Simulation summary

When CrVO4-III is calculated with GGA-PBE (remark: not the ground state), the total magnetic moment per atom is 0.50 μB per atom.
When Hf2TiN3 (space group C2/m) (+2.4% uniaxial strain along [001]) is calculated with PET-OMAD-S (machine-learned potential), the elastic strain energy is 6.617 meV per atom and the uniaxial normal stress (compression negative) is 8.026 GPa.
When trigonal B2NP (space group P3m1, no. 156) (-1% equibiaxial strain in (11-20)) is calculated with GFN1-xTB (tight binding), the calculated direct gap E_g,dir is 1.173 eV.
When LaRu3Si2 (space group P6/mmm) (+3% uniaxial strain along [0001], other dimensions held) is calculated with GGA-PBE, the lowest ω_opt(Γ) (< 0 if imaginary) is -55.33 cm^-1.